First-principles data

| Formula | System | Method | Remark | Sb 3d5/2 BE (vs. E_vac of the adsorbate-free surface, one-point calibration to experiment) [eV] |
|---|---|---|---|---|
| α-cristobalite SiO2(101) surface with 4.9 single silanol groups per nm² | Sb atom (in Br2Sb; bonded to 2 Br, and to O of the surface) of the adsorbed product of the step O-H* + SbBr3 → O-SbBr2* + HBr, surface coverage 0.61 nm⁻² | PBEsol ΔSCF on r²SCAN+rVV10 geometries | its lab check passed, but had no case like this; its calibration, in a metal, may not carry over; the product may have lower forms; less sure, as electrons probably drifted into a level that the hole pulls down | 536.37 |